Calculated properties

With PBE0-D3(BJ)//ωB97X-D3(BJ), we obtain for electron-attachment-induced dissociation of gaseous PtBr into Pt⁻ and a neutral bromine atom (remark: not checked against measurements; includes a large, rough spin-orbit shift) a thermodynamic energy threshold E_thr at 0 K of 1.03 eV.

Calculations on an O atom (bonded to 3 In at 2.01 to 2.21 Å) in amorphous In-Ga-Zn oxide (In:Ga:Zn = 3:1:2) (defect-free, quenched sample 5) with r2SCAN (remark: such values missed their lab check; a learned potential made the glass) yield a ¹⁷O NMR quadrupolar coupling parameter C_Q of 4.30 MHz and an electric field gradient asymmetry parameter of 0.84.

Calculations on the He interstitial in iridium (in the lowest form on its migration path) with RPBE (remark: the same calculation in PBEsol missed its lab check) yield an algebraically smallest eigenvalue of Pij, the elastic dipole tensor (positive if the crystal expands) of 11.6 eV, a P2, elastic dipole tensor eigenvalue with P1 ≤ P2 ≤ P3 (positive for expansion) of 16.3 eV and a maximum eigenvalue of the elastic dipole tensor Pij (positive = expansive) of 22.8 eV.

With harmonic transition-state theory on r2SCAN+rVV10//rev-vdW-DF2, we obtain for the Al(CH3)3F* → Al(CH3)3* + F* step on the Al-terminated γ-TiAl(110) slab (remark: the same calculation in rev-vdW-DF2 missed its lab check on barriers; the surface itself rearranges; DFT didn't follow the whole path; the slab's lower magnetic state isn't used; further bonds break past the saddle) a 200 °C forward rate constant, log10(k/s⁻¹) of 4.0, a 300 °C forward rate constant, log10(k/s⁻¹) of 5.3, a 400 °C forward rate constant, log10(k/s⁻¹) of 6.2 and a log10 of the reverse rate constant in s⁻¹ at 300 °C, per site at unit coverages of 6.3.

With HSE06 on r2SCAN geometries, we obtain for the 24 In atoms in low-density amorphous InGaZnO4 (4.75 g/cm³) (defect-free, quenched sample 6) (remark: such values missed their lab check, which had only other elements; a learned potential made the glass) a mean absolute C_Q(¹¹⁵In) (all sites) of 232 MHz, a mean absolute ¹¹⁵In quadrupolar coupling constant C_Q over the 3 sites coordinated by 4 O atoms of 228 MHz, a mean absolute ¹¹⁵In quadrupolar coupling constant C_Q over the 16 sites coordinated by 5 O atoms of 226 MHz and a mean absolute ¹¹⁵In quadrupolar coupling constant C_Q over the 5 sites coordinated by 6 O atoms of 254 MHz.

Calculations on ZrPd2 (I4/mmm) (r2SCAN structure) with HSE06 (remark: the lattice has imaginary phonons at 295 K in one or more functionals) yield a ρ₀λ product along a (constant mean free path approximation) of 10.8 ×10⁻¹⁶ Ω m², a ρλ along the c axis at constant λ of 22.9 ×10⁻¹⁶ Ω m² and a resistivity scaling figure of merit ρλ (constant-λ approximation, from orientation-averaged σ) of 13.1 ×10⁻¹⁶ Ω m².

With RPBE//rev-vdW-DF2, we obtain for the reaction Rh(acac)3* → Rh(CH3C(O)CHC(CH2)O)(acac)2* + H* on Rh(111) precovered with 3.8 NH per nm² (1.57 nm² cell, acac: acetylacetonate) (remark: the reactant is unbound in this method, so this means little) a reaction barrier measured from the adsorbed reactant of 0.26 eV.

Calculations on a single F atom inserted into amorphous MoN (in one cell, at the most stable site, with nearby atoms Mo 2.12, Mo 2.13, Mo 2.30 Å away, without zero-point energy) with PBEsol on rescaled r2SCAN geometries (remark: not checked against measurements; a most stable site has a host atom moved to another place, and a lower one may have been missed; a learned potential made the glass) yield an absorption energy per atom at the most stable site relative to F2 gas of -2.52 eV.

With DD-RSH-CAM, we obtain for Re incorporated on the Ti sublattice in anatase titania (I41/amd) a PL FWHM (300 K, hole capture, initial charge +2) of 0.77 eV.

Calculations on the Σ51 (551)[1-10] symmetric tilt grain boundary in CsCl-type RhAl with PBEsol (remark: not checked against measurements) yield a work of separation (W_sep) of 3.05 J m-2.

Calculations on the band of the symmetric Si-H stretch of SiH2 bonded to Si (one mode per cell) at the reacting site after the step Si2H6(g) → Si2H5* + H* (at the two atoms of one dimer (bare Si and bare Si)) on clean Si(001)-2×1 (2.4 nm² cell) with r2SCAN+rVV10 (remark: not checked against measurements; this method's intensities are noisy on Si and Ge, and weak ones by twofold or more; the product may have lower forms) yield an IR intensity per cell with the field normal to the surface of 3.6 km/mol.

Calculations on one O atom captured by the Ti monovacancy in titanium diboride (P6/mmm) (O next to 2 B) with r2SCAN yield a partial charge on oxygen from Bader analysis of -1.60 e and an O Bader volume of 9.9 Å3.

With LDA on r2SCAN+rVV10 geometries, we obtain for a free-standing HfO2 slab (parent phase: monoclinic P21/c, orientation: (-111), cation layers: 5) (with 3 NH3 taken up on each face per 44 Å² cell) (remark: not checked against measurements) a surface formation energy (mean of both faces, relative to the crystal and free NH3 at 0 K) of -0.02 J m-2, an E − E_ref (ref.: bulk monoclinic P21/c with isolated NH3 at 0 K) of -5.2 meV per cation and an adsorption energy per NH3 relative to the bare film (negative if favorable) of -1.283 eV.

With RPBE//r2SCAN+rVV10, we obtain for an InP(110) slab with 6.1 HBr per nm² adsorbed on its originally bare surface (1.47 nm² cell) (remark: a rebuilt layer, which a real surface needn't reach; r2SCAN+rVV10 missed its lab check on level shifts) a change in vacuum level on surface modification, aligned to the potential in the slab interior of 1.54 eV.

With r2SCAN+rVV10, we obtain for the etch step (*N)SiF3 + COF2(g) → *N(COF) + SiF4(g) (COF2 breaking the last Si-N back bond; once the site has reacted with 2 HF) on amorphous Si3N4 with 4.3 × 10¹⁴ F/cm² and 4.3 × 10¹⁴ NH/cm² (at the Si that starts bonded to F at 1.57, F at 1.58, F at 1.58 and N at 1.67 Å, whose 1.67 Å bond breaks, 1.16 nm² cell) (remark: this method missed its lab check on barriers; its edge-sharing tetrahedra may be unusually reactive; one patch of a glass that a learned potential made; one site of one small amorphous model; the surface is metastable, as it has a lower form) an energy barrier from the adsorbed reactants to the transition state of 2.02 eV, a barrier height relative to the separated reactants of 1.55 eV and a backward activation energy Ea,b (adsorbed products as reference) of 2.92 eV.

With r2SCAN+rVV10, we obtain for a 4-atom Ta cluster on bare tetragonal W2N(001), of the β-Mo2N type (unreacted with the surface) (remark: this method missed its lab check; rests on an intact structure that is metastable against reacting with the surface; the slab's magnetism may be an artefact; the surface is metastable, as it has a lower form) an energy of the heaped or upright form less the flat-lying form of 2.73 eV.

With optB88-vdW//rev-vdW-DF2, we obtain for the reaction Ti(N(CH3)2)* + H* → Ti* + HN(CH3)2* on N/Ti-terminated TiN(100) (remark: this method puts whole depositions too far uphill) a reaction energy with each species adsorbed separately of 0.63 eV.

With ωB97M-V//ωB97X-D3(BJ), we obtain for the gas-phase dissociative ionization e⁻ + Mg(thd) → Mg + thd⁺ (rearranged) + 2 e⁻ (thd: 2,2,6,6-tetramethyl-3,5-heptanedionato) (remark: not checked against measurements) a thermodynamic energy threshold E_thr at 0 K of 9.21 eV.

Calculations on the reaction [C5H4N]* + MoO2Cl2 → Cl* + [C5H4N]MoO2Cl* at a full inhibitor layer of pyridine (bound by pyridine → C5H4N* + ½ H2; 4.7 per nm²) on bare Cu(111) slab (1.48 nm² cell) with rev-vdW-DF2//r2SCAN+rVV10 (remark: not checked against measurements) yield a ΔE, separated reactants → adsorbed products of 0.55 eV.

Calculations on the reaction in which H2O2 in water oxidizes the gallium–arsenic bond of the GaAs model cluster Ga(OH)2(H2O)-AsH2 (3 further explicit waters, etchant at 1 mol/L, multistep oxidation) with PBE0-D3(BJ)/SMD//B3LYP-D4 (remark: this method missed its lab check; includes the metal's uptake of water; the metal may hold too few waters) yield a G(product complex) − G(separated reactants) at 25 °C of -307.4 kJ/mol.

Calculations on an In atom (neighbours O at 2.02, 2.16, 2.19, 2.21 and 2.25 Å; nearest metal Ga at 2.96 Å; 2.54 Å from the defect) at an O vacancy (charge +2; the missing O was bonded to 3 In and 1 Ga; nearest metals In at 2.1 Å, In at 2.5 Å, In at 2.5 Å, Ga at 2.8 Å and Ga at 3.7 Å) in amorphous 3:2:1 indium-gallium-zinc oxide with LAK ΔSCF on r2SCAN geometries (remark: not checked against measurements; a learned potential made the glass; without the cell's charged background, about 0.2 eV higher per unit of positive charge) yield an In 3d chemical shift in binding energy, referenced to the average of all In sites in the defect-free film of 0.21 eV.

Calculations on the complex formation step C3H4N2 + [Bi(H2O)8]³⁺ ⇌ [Bi(C3H4N2)(H2O)7]³⁺ + H2O in aqueous medium (ligand, in any protonation state: pyrazole) with ωB97M-V/SMD//B3LYP-D4 with no outer waters (remark: this method missed its lab check; the method's mean absolute error on like measurements is 8.1 log units) yield a decadic logarithm of the complexation constant at 25 °C of 0.8 and a standard Gibbs energy of reaction (ΔrG°) at 25 °C of -4.8 kJ/mol.

Calculations on a free-standing (0001) slab, 0.4 nm thick, of cobalt (P63/mmc) (2 atomic layers) with PBEsol yield a maximum atomic magnetic moment of 1.68 μB and a net magnetic moment per 2-atom cell (sum of atomic moments) of 3.36 μB.

Calculations on HCHO* dissociation to HCO* and H* on the Mo/N termination of β-Mo2N(001) with harmonic transition-state theory on rev-vdW-DF2 (remark: this method missed its lab check on barriers) yield a 200 °C forward rate constant, log10(k/s⁻¹) of 9.8, a 300 °C forward rate constant, log10(k/s⁻¹) of 10.4, a 400 °C forward rate constant, log10(k/s⁻¹) of 10.8, a log10 of the reverse rate constant in s⁻¹ at 300 °C, per site at unit coverages of 8.0 and a log10 γ at 300 °C, γ = reaction probability per gas-surface collision of 0.0.

Calculations on gaseous ZrBr (name: zirconium monobromide) with CCSD(T)//ωB97X-D3(BJ) (remark: a ground state's spin is unsure) yield a vertical IP of 6.55 eV.

Calculations on B on Mg's site in MgO (Fm-3m) (charge 0, spin 1/2, about C3v symmetry, nucleus: Mg with 6 O at 2.03 to 2.12 Å and 1 B at 2.53 Å, 2.53 Å from the atom with the most spin, mean of 3 alike) with DD-PBE0 on HSE06 geometries (remark: the isotropic part lacks core polarization) yield a ²⁵Mg Fermi contact term a_iso of -3.06 MHz and an axial component b of the ²⁵Mg hyperfine tensor (A∥ = A_iso + 2b) of -0.15 MHz.

With transition-state theory on r2SCAN+rVV10, we obtain for the reaction SiH2Cl2 → SiH2Cl* + Cl* on clean Ge(100)-p(2×2) with buckled dimers (1.28 nm² cell, gas at 10 Pa) (remark: this method missed its lab check on sticking probabilities; a by-product's leaving isn't counted; a lower path may exist; the product can fall back, so it assumes a further step that takes 1 s) a log10 of the net rate per site in s⁻¹ at 150 °C, ignoring competing reactions of 1.6, a log10 of the net rate per site in s⁻¹ at 250 °C, ignoring competing reactions of 0.8, a log10 of the net rate per site in s⁻¹ at 350 °C, ignoring competing reactions of -1.1 and a log10 of the net rate per site in s⁻¹ at 450 °C, ignoring competing reactions of -2.5.

Calculations on SiClCH3* → CH3* + SiCl* on Si-terminated CoSi2(111) with rev-vdW-DF2 (remark: this method missed its lab check) yield a reaction barrier measured from the adsorbed reactant of 1.36 eV.

Calculations on the Br adatom defect in free-standing monolayer WSe2 (2H phase) with r2SCAN+rVV10 with spin–orbit coupling (remark: such values missed their lab check) yield an E(0/+1) - E_VBM of -0.57 eV, an E_CBM - E(0/+1) of 1.98 eV, an ε(+1/0) vs. vacuum of -5.66 eV, an E(−1/0) - E_VBM of 0.49 eV, an E_CBM - E(−1/0) of 0.93 eV and an ε(0/-1) vs. vacuum of -4.60 eV.

Calculations on single Ta atom on free-standing monolayer 1H-TaS2 with one S of the top layer substituted by O (at the transition state for passing through) with rev-vdW-DF2 yield a d_min(Ta-Ta) of 2.76 Å and an E_def(sheet) of 7.05 eV.

Calculations on SiIOH* dissociation to SiOH* + I* over the Ru/Si-terminated CsCl-type RuSi(110) slab with rev-vdW-DF2 (remark: not checked against measurements) yield a reaction energy with each species adsorbed separately of -0.43 eV.

Calculations on Pt adatom on a free-standing 1H-MoTe2 monolayer with a V_Te2 column vacancy (top and bottom Te of the same column missing) with rev-vdW-DF2 on r2SCAN+rVV10 geometries (remark: the same calculation in r2SCAN+rVV10 missed its lab check) yield a binding strength at the deepest site, measured from the isolated atom (positive if bound) of 5.98 eV, an energy at the top of the pass-through barrier, relative to the atom far from the sheet of -4.88 eV, an energy at the most stable site relative to an adatom on the pristine sheet of -2.46 eV and a ΔETS for passing through the sheet (ref. adatom on pristine sheet) of -1.37 eV.